When the ligand redistribution Pt(CH₃)F₅(g) + Al(CH₃)₃(g) → Pt(CH₃)₂F₄(g) + Al(CH₃)₂F(g) is calculated with ωB97X-D3(BJ), the Pt-C distance (new bond in the first product) is 2.06 Å, the Pt-C Mayer bond order (new bond in the first product) is 0.80, the Hirshfeld charge on the Pt in the first product is 0.77 e, the Al-F distance (new bond in the second product) is 1.67 Å, the Al-F Mayer bond order (new bond in the second product) is 1.06 and the Hirshfeld charge on the Al in the second product is 0.65 e.
When the decomposition of surface-bound CH₃CHCH₂ to surface-bound CH₂CHCH₂ and hydrogen adatom on Pt(111) is calculated with RPBE//rev-vdW-DF2 (remark: not checked against measurements), the reaction energy (each species adsorbed separately) is 0.09 eV.
When the reaction O-H* + O-Sn(OMe)3* → (O)2Sn(OMe)2* + MeOH (later ligand exchange; following O-H* + Sn(OMe)4 → O-Sn(OMe)3* + MeOH; the grafted Sn is bonded to one O and one OH of the surface) on hydroxylated (110) face of rutile SnO₂ with 4.7 terminal OH and 4.7 bridging OH per nm² (1.29 nm² cell) is calculated with HSE06-D3(BJ)//r2SCAN+rVV10 (remark: not checked against measurements; sensitive to the slab's thickness; the starting surface has a lower form), the reaction energy (to the separated products) is 0.91 eV, the reaction energy (to the separated products, at the best site found) is 0.93 eV, the reaction energy (to the adsorbed products, before desorption) is 0.17 eV and the desorption energy of the gaseous product is 0.74 eV.
We ran r2SCAN+rVV10 on a gain peak (mostly the rock of CH3 bonded to N; the higher in wavenumber of 2 such) in the infrared difference spectrum (after less before, reacting groups only, field normal to the surface, 20 cm-1 line width) of the step SiMe3(NMe2) → SiMe3* + NMe2* on pristine MgO(100) (1.4 nm² cell) (remark: not checked against measurements; the product may have lower forms) and found that its infrared intensity gained (per cell, as that of one line of the same height) is 5.2 km/mol.